Calculated properties

Nb3Mo3Al2 [R32], +2% biaxial strain in the (0001) plane
functional: PET-OMat-S (machine-learned potential)
strain energy per atom: 9.491 meV/atom
mean in-plane stress (negative in compression): 4.522 GPa

ordered Ge$_{0.75}$Sn$_{0.25}$ [P$\bar{4}$m2, No. 115], under uniaxial strain of +2.4% in the [110] direction
functional: PET-OMAD-S (machine-learned potential)
strain energy per atom: 2.593 meV/atom
uniaxial stress σ (positive in tension): 1.409 GPa